Calculated properties

[r2SCAN on r2SCAN+rVV10 geometries] freestanding ZrO2 membrane with (001) faces and 6 cation layers, derived from the polar oIII polymorph (Pca2_1), polar axis c, 1×2 cell, with 3 × (F⁻ added on the positive face and O replaced by F on the negative face) per 53 Å² cell (remark: not checked against measurements; includes the effect of the field from its faces' net charge; rough, as the bare film leaves this phase): reaction energy ΔE_r of the bare film with HF, releasing H2O, per pair of charges placed on the faces (negative if exothermic) = -2.641 eV
[r2SCAN on r2SCAN+rVV10 geometries] a free-standing (010) film of 2 cation layers cut from polar orthorhombic (Pca21) Hf0.5Zr0.5O2, polar axis c, Hf and Zr in alternate planes, with 2 H2O taken up on each face per 27 Å² cell (remark: the same calculation in r2SCAN+rVV10 missed its lab check; rough, as the bare film leaves this phase): reaction energy per H2O taken up by the bare film (negative if exothermic) = -1.543 eV